With ωB97X-D3(BJ), we obtain for gaseous MgH(NiPr2)⁺ (doublet, cation of: (diisopropylamido)hydridomagnesium) a Mg–H distance (center to ligand) of 1.665 angstrom, a Mg-N internuclear distance of 2.046 angstrom and a H–Mg–N angle of 180 °.